Task: estimate the r²SCAN result for MgIn2GeN4 (I-42m).
Answer: mass density 5.84 g/cm3, formation energy with respect to competing phases 40 meV atom⁻¹ and cohesive energy of the solid 4.07 eV/atom

Q: What does r²SCAN give for a RhGa5(1 1 0) slab (I4/mcm)?
A: The surface formation energy is 0.83 J m-2.

Task: estimate the r²SCAN result for the (110) surface of K2Zn3O4 (C2/c) (remark: may be polar).
Answer: surface formation energy 0.94 J m-2

Task: estimate the r²SCAN result for a Pt9Ag17Al(0001) slab (R3m).
Answer: surface formation energy 1.02 J m-2